First-principles data

Task: estimate the DFT (r2SCAN) result for BaMg2GeSi (space group I4mm, No. 107).
Answer: bulk modulus 51 GPa

Task: estimate the DFT (r2SCAN) result for Bi2MnPtO8 (space group Cmmm, No. 65).
Answer: bulk modulus 175 GPa

Q: What does r²SCAN+rVV10 give for CaLa3Y2Se6 (space group C2/m, No. 12)?
A: The bulk modulus is 75 GPa.

Q: What does DFT (r2SCAN) give for AgAlSn (space group P21/m)?
A: The bulk modulus is 67 GPa.